orthorhombic Mg3RhGa2 (Immm), under uniaxial strain of +2% in the [100] direction
functional: r2SCAN+SOC
density of states within about 0.2 eV of the Fermi level: 0.426 states/eV per atom
energy relative to the unstrained cell: 0.076 meV/atom
uniaxial stress, positive in tension: 0.173 GPa

tetragonal MgNa2SnTe4 (I-4), lattice fixed to that of MgAg2SnTe4
functional: SevenNet-l3i5 (machine-learned potential)
lowest optical phonon at the zone centre (negative if imaginary): -31.48 cm⁻¹

rhombohedral Ti2Si3C5 (R3m)
functional: DD-RSH-CAM
calculated band gap: 1.71 eV

tetragonal BaNa2Y (P4/mmm)
functional: HSE03
remark: doubtful: it relaxed to a cell whose proportions differ from the given one's by over 8%
density of states within about 0.2 eV of the Fermi level: 1.191 states/eV per atom
mean Fermi velocity: 2.477 10⁵ m/s

monoclinic In5Br3I2 (C2/m)
functional: PBEsol
energy of formation: -0.62 eV per atom

rhombohedral MgSrNF (R3m)
functional: PET-MAD-S 1.6 (machine-learned potential)
volume: 18.5 Å³ per atom

monoclinic CsRbMg3SiAs4 (P2), under +1.5% shear between [010] and [100]
functional: HSE06
calculated smallest direct gap: 1.890 eV

monoclinic Sn2Ge3 (C2/m)
functional: SOGGA
density of states within about 0.2 eV of the Fermi level: 0.051 states/eV per atom

monoclinic KRb3Li2Bi2 (Pm)
functional: r²SCAN
remark: doubtful
hole mass (harmonic mean over directions): 2.319 m_e

trigonal Ga3NAs2 (P3m1)
functional: PBEsol
lowest optical phonon at the zone centre (negative if imaginary): 52.54 cm⁻¹

AuAlSe2 (P42/m)
functional: LDA
elastic constant C13: 10.17 GPa
elastic constant C33: 63.41 GPa
elastic constant C44: 4.71 GPa
Poisson's ratio (Hill average): 0.332
longitudinal speed of sound in a polycrystal: 2.262 km/s
transverse speed of sound in a polycrystal: 1.135 km/s

monoclinic Tl2SnZn2Te4 (C2/m)
functional: LDA
remark: doubtful: the gap is so narrow that the bands may be inverted
hole mass (harmonic mean over directions): 0.274 m_e

tetragonal K4SeTe (P4/mmm)
functional: PBEsol+D3(BJ)
calculated smallest direct gap: 2.005 eV

orthorhombic TiAu5 (Cmmm), pressure: 15 GPa
functional: EAM (force field)
lowest optical phonon at the zone centre (negative if imaginary): 83.85 cm⁻¹

tetragonal Be2SSe (P-4m2), +1% (100) biaxial strain
functional: vdW-DF3-opt2
energy relative to the unstrained cell: 1.648 meV/atom
mean in-plane stress, positive in tension: 1.925 GPa

tetragonal Ru3LiSi2 (P4/mmm)
functional: PBEsol
resistivity times mean free path, ρλ (in the basal plane): 5.778 10⁻¹⁶ Ω m²
resistivity times mean free path, ρλ (along c): 11.09 10⁻¹⁶ Ω m²
Poisson's ratio (Hill average): 0.273
longitudinal speed of sound in a polycrystal: 5.992 km/s
transverse speed of sound in a polycrystal: 3.347 km/s
elastic Debye temperature: 481.6 K

orthorhombic TaMo3 (Cmcm)
functional: HSE06
calculated band gap: 0.00 eV

WMoS4 (Amm2)
functional: rVV10
remark: without LO-TO splitting
top optical phonon: 431 cm⁻¹

BaPtIn5 (P4/mmm)
functional: r²SCAN
volume: 26.3 Å³ per atom

orthorhombic Mo3Ru (Immm)
functional: PET-OMAD-S (machine-learned potential)
volume: 14.9 Å³ per atom

cubic YScCuAg (F-43m)
functional: PBEsol
remark: without LO-TO splitting
top optical phonon: 190 cm⁻¹

La3Sb2Se (P-3m1)
functional: HSE12s+SOC
calculated band gap: 0.00 eV

orthorhombic Sr2Ru4Ge2AsP (Amm2)
functional: PBEsol
volume: 18.2 Å³ per atom

triclinic ScInTeS5 (P1)
functional: r²SCAN
lowest optical phonon at the zone centre (negative if imaginary): 49.45 cm⁻¹
mean electronic relative permittivity: 5.867
long-wavelength refractive index (mean over directions): 2.422

rhombohedral TlAlPAs (R3m)
functional: PET-OMAD-S (machine-learned potential)
volume: 24.9 Å³ per atom

orthorhombic TiHfB2 (Amm2)
functional: SevenNet-l3i5 (machine-learned potential)
bulk modulus: 197 GPa

hexagonal Ti4C2AsP (P-6m2), lattice fixed to that of Ti4C2SbP
functional: HSE06
density of states within about 0.2 eV of the Fermi level: 0.531 states/eV per atom

monoclinic KNa2TlCl4 (P2/m)
functional: PET-OMat-S+D3(BJ) (machine-learned potential)
shear modulus (Hill average): 11.53 GPa
Young's modulus (Hill average): 29.63 GPa
Poisson's ratio (Hill average): 0.285
longitudinal speed of sound in a polycrystal: 3.370 km/s
transverse speed of sound in a polycrystal: 1.847 km/s
elastic Debye temperature: 205.7 K

tetragonal Tl3H2F (I4/mmm), lattice fixed to that of K3H2F
functional: MVS
calculated band gap: 0.00 eV

hexagonal YNiSi (P-6m2)
functional: PBEsol+DMFT
largest lasting moment of a d shell in the paramagnet: 0.055 μB
largest instantaneous moment of a d shell: 0.997 μB
mass enhancement of the quasiparticles: 1.104

cubic Na3AsS4 (sodium thioarsenate) (I-43m)
functional: HSE06
volume: 22.2 Å³ per atom

cubic NaMoTl2F6 (Fm-3m), +1% (111) biaxial strain
functional: LDA
net moment: 0.30 μB per atom